First-principles data

With HSE06 hybrid DFT, we obtain for Sb migration by the vacancy mechanism in 4H-SiC (space group P63mc) (path: the lowest for long-range travel, on Si's site, paired with a vacancy of Si, charge -2) (remark: a rival form or path lies close; the supercell may bias an open shell's anisotropy; not checked against measurements) a lowest eigenvalue of the saddle-point elastic dipole tensor relative to the orientation-averaged ground state (positive for lattice expansion) of -17.9 eV, an intermediate principal value of the saddle-point elastic dipole tensor relative to the orientation-averaged ground state (positive = expansive) of -5.1 eV and a largest principal value of the saddle-point elastic dipole tensor relative to the orientationally averaged ground-state dipole tensor (positive for lattice expansion) of 11.1 eV.

Calculations on CH2CHNCH2 on the Si-terminated (111) surface of NiSi2 with detailed balance with unit sticking on RPBE//rev-vdW-DF2 (remark: the same calculation in rev-vdW-DF2 missed its lab check on binding energies) yield a log10 k_des(200 °C) in s⁻¹ of 8.3, a log10 k_des(300 °C) in s⁻¹ of 10.1 and a log10 k_des(400 °C) in s⁻¹ of 11.3.

With r2SCAN on HSE06 geometries, we obtain for Al(Ti) in rutile (titanium(IV) oxide) (charge 0, spin 1/2, about C1 symmetry, nucleus: O with 2 Ti at 1.92 to 1.94 Å and 1 Al at 1.94 Å, 2.7 Å from the atom with the most spin) (remark: the sign means little, as η is near 1) a ¹⁷O CQ of 1.53 MHz.

With r2SCAN meta-GGA, we obtain for the Σ13 (31-40)[0001] symmetric tilt grain boundary in hcp Zr (remark: may depend on the cell's size) a shortest zirconium-zirconium distance of 2.86 angstrom.